Computed values

Crystal, Space group, Case, Functional, Remark, Result
bare Mo(110), -, "reaction MoO2Cl2 → MoO2Cl2* (between the inhibitors) at a full inhibitor layer of ethanethiol (bound by EtSH → C2H5S* + ½ H2; 5.9 per nm²), less one molecule per cell,, 1.54 nm² cell", r2SCAN+rVV10, "not checked against measurements; the adsorbed precursor is ionized, so this holds only at about one per cell; the top may be a constrained point on the way into the layer", reaction barrier from the adsorbed state 0.01 eV
substitutional fluorine impurity (F_O) in amorphous In-Ga-Zn-O of composition In:Ga:Zn = 10:1:1, -, "at an O site originally bonded to In at 2.08 Å, Zn at 2.09 Å, In at 2.11 Å, In at 2.52 Å, Fermi level at the conduction band minimum, against ½F2 and ½O2", HISS, a learned potential made the glass; not checked against measurements; one site in one model; may include the glass's own relaxation, E_f (q = +1) -1.30 eV
wurtzite GaN with Er on 41.7% of the cation sites, -, "stress-free, one quasi-random Ga28Er20N48 cell, lowest unconstrained path found for polarization reversal in 48 formula units", PBEsol, not checked against measurements, polarisation switching barrier 51.0 meV per formula unit
"AlN with 18.8% cation-site Si doping compensated by 6.25% cation-site vacancies in the layered-hexagonal (h-BN-type) phase, layers held planar", -, "fully relaxed, single Al36Si9N48 SQS", HSE06 on r2SCAN+rVV10 geometries, not checked against measurements, E − Ewz 228.6 meV per formula unit
α-quartz SiO2(0001) with 9.7 geminal silanols per nm², -, "Hf atom (in Cl3Hf; bonded to 3 Cl, and to 2 O of the surface) of the adsorbed product of the step O-H* + HfCl4 → O-HfCl3* + HCl, coverage 0.70 per nm²", PBEsol ΔSCF on r2SCAN+rVV10 geometries, not checked against measurements; the product may have lower forms; less sure for a transition metal in a compound, "Hf 4f7/2 XPS peak shift in binding energy, referenced to Hf with 4 bonded Cl neighbours in HfCl4 vapour -1.19 eV"
"atomic N adsorbed on bare θ-TaN(0001), ending in Ta", -, adsorbate loading of 1.12 per nm², RPA@PBEsol//r2SCAN+rVV10, "not checked against measurements; the surface is metastable, as it has a lower form", binding energy to the surface (negative if bound) -7.33 eV
MoH adspecies on the Si termination of Mo3Si(110), -, -, rev-vdW-DF2, this method missed its lab check, reaction energy for formation from Mo(s) and H2(g) 0.80 eV
the gas-phase dissociation AlCl2(NCO)⁻ → AlCl2 + NCO⁻, -, -, ωB97M-V//ωB97X-D3(BJ), not checked against measurements, dissociation energy D_0 2.99 eV
GaAs(110) slab with each top Ga terminated by a single OH and each top As by a single H, -, "Cl atom (in Cl3Hf; bonded to Hf; Cl-Hf 2.43 Å; one of 2 alike) of the adsorbed product of the step O-H* + HfCl4 → O-HfCl3* + HCl, coverage = 0.74/nm2", r2SCAN on r2SCAN+rVV10 geometries, "the surface is metastable, as it has a lower form; the product may have lower forms", "atoms-in-molecules (AIM) charge on Cl in the ground state -0.69 e; final-state partial charge on Cl from Bader analysis, including the charge of the core hole 0.05 e; screening electrons gained by the adsorbate with the core hole (Bader count, which overstates charge transfer) 0.18"
3C-silicon carbide, -, "Au substituting for C, q = +3, defect density 1×10²⁰ cm⁻³, without phonon-carrier scattering", HSE06 (partly with r2SCAN force constants) + T-matrix and Boltzmann transport, "the same calculation in r2SCAN missed its lab check on dopants that give free carriers; the defect's scattering is probably a little low; from a small supercell, whose images affect the defect strongly", phonon heat conductivity at a temperature of 200 K 186 W/m-K; phonon heat conductivity at a temperature of 400 K 140 W/m-K; phonon heat conductivity at a temperature of 600 K 109 W/m-K
CoSi2, Fm-3m, Ta migration by the interstitial mechanism, PBEsol on r2SCAN geometries, not checked against measurements, "3D migration barrier 2.85 eV; transition-state solution energy of Ta, highest saddle, vs. elemental bulk Ta 3.12 eV"
monoclinic ZrO2, P21/c, "Si on Zr's site next to interstitial O, charge -2, on the O site with 3 Zr at 2.05 to 2.16 Å, atom: Zr with 8 O at 2.05 to 2.36 Å, 1.9 Å from the defect", r2SCAN, -, QTAIM atomic charge of Zr in the ground state 2.65 e; Δq_Bader(Zr) relative to the pristine bulk -0.01 e
BaPdSi3, I4mm, r2SCAN structure, HSE06 + Boltzmann transport with a constant mean free path, the same calculation in r2SCAN missed its lab check, "low-field ordinary Hall constant at 295 K for a field applied along the a direction (positive if hole-like) 0.074 ×10⁻¹⁰ m³/C; RH (ordinary, B → 0, B ∥ c, T = 295 K, negative if electron-like) 1.00 ×10⁻¹⁰ m³/C; ordinary RH at 295 K (low-field limit, directional average, negative if electron-like) 0.384 ×10⁻¹⁰ m³/C"
"In-Ga-Zn oxide (amorphous, 4:1:1 metal atomic ratio)", -, "12 O atoms (those within 4 Å of the defect) at an O vacancy holding one H (charge +1; as H on metal; the missing O was bonded to 3 In and 1 Zn; nearest metals Zn at 1.9 Å, In at 2.1 Å, In at 2.2 Å, In at 2.4 Å and In at 3.6 Å)", r2SCAN, "not checked against measurements; a learned potential made the glass; without the cell's charged background, about 0.2 eV higher per unit of positive charge", average defect-induced change in the initial-state O 1s binding energy of the same atoms 0.17 eV
clean Si(100)-p(2×2) surface with asymmetric dimers, -, "Cl atom (bonded to In) of intact adsorbed InCl3, coverage = 0.85/nm2", r2SCAN+rVV10, "partly dissociated, with a bond stretched by over 18%; at best metastable, as a reacted form is lower", chlorine–indium bond length 2.34 angstrom; height relative to the topmost heavy atom of the surface before adsorption 4.1 angstrom
wurtzite cadmium sulfide, -, Ga substituting for Cd, r2SCAN+rVV10, -, "Q_Bader(Ga), q = +1 1.36 e"